InAl2BP4 (Amm2); HSE; calculated band gap 1.28 eV
RhCu4Zn5 (P4/mmm), (110) surface, slab thickness = 4.2 Å; rev-vdW-DF2; work function 4.78 eV
In4PAs3 (R-3m); MACE-MPA-0 (machine-learned potential); shear modulus (Hill average) 28.06 GPa; Young's modulus (Hill average) 73.75 GPa; elastic constant C11 102.1 GPa; elastic constant C12 45.62 GPa; elastic constant C13 51.58 GPa; elastic constant C33 92.88 GPa
La2SiO5 (P21/c), B substituting for Si, substituted fraction x = 1/4; GGA-PBEsol; substitution energy 3.69 eV
PtAuAg2 (P-6m2), (11-20) surface, slab thickness = 5.6 Å; GGA-PBEsol; density of states within about 0.2 eV of the Fermi level 0.525 states/eV per atom
TiTa2NbMo4 (R-3m), (11-20) surface, slab thickness = 11.3 Å; r2SCAN+SOC; density of states within about 0.2 eV of the Fermi level 0.882 states/eV per atom
Sc4TiN4 (I4/m), (100) surface, 3.5 Å film; WC; density of states within about 0.2 eV of the Fermi level 1.090 states/eV per atom
CaMg2Cu2 (P-1); r²SCAN; elastic Debye temperature 311.1 K
La4Ag3Sn (I4/mmm); vdW-DF3-opt2; density of states within about 0.2 eV of the Fermi level 1.176 states/eV per atom
CaNiAgGe (P4/nmm), (100) surface, slab thickness = 5.9 Å; r²SCAN; mean distance to the nearest neighbour 2.555 Å; distance between the film's outermost nuclei 5.125 Å; shortest distance between two atoms 2.281 Å
Ti2ZnAl3 (P63/mmc), neutral Al-on-Zn antisite, 36-atom supercell; r²SCAN; largest shift of a host atom 0.057 Å
L21 MnFe2Si, Pb substituting for Mn, substituted fraction x = 1/8; r²SCAN (remark: doubtful); substitution energy 3.71 eV